{"compound": "Q³ α-cristobalite SiO2(101) surface (4.9 SiOH nm⁻²)", "system": "band of the Si-O stretch of OH bonded to Si (mixed with the bend of OH bonded to Si; motion of the slab's own bonds; the lower in wavenumber of 2 such; one mode per cell) at the reacting site before the step Zr-O-H* + Hf(NMe2)4 → Zr-O-Hf(NMe2)3* + HNMe2 (earlier: ZrCl4 binds at O-H and loses Cl as HCl, then H2O replaces the grafted group's Cl with OH, releasing HCl (three times)), cell covering 1.6 square nanometres", "method": "r²SCAN+rVV10", "remark": "not checked against measurements", "infrared intensity (per cell, field normal to the surface) [km/mol]": 53}